Calculated properties

formula  symmetry  method  remark  net magnetic moment μ [μB per atom]
Zr2PON  Pnnm  r2SCAN+rVV10  -  0.00
TiTaF7  Imma  r2SCAN+U+rVV10  -  0.22
Mg3Ru2In5  R-3m  DFT (r2SCAN)  -  0.00
YTh4CdAs4  I4/m  DFT (r2SCAN)  -  0.00
Ra2Ba4Au3Sb3  P-3m1  r2SCAN+rVV10  -  0.00
NaFeI4  I-4  r2SCAN+U+rVV10  -  0.00
CaCdVO3Te  P4/nmm  DFT (r2SCAN)  the magnetic order is undecided  0.00
CaAg2Si  Cmcm  DFT (r2SCAN)  -  0.00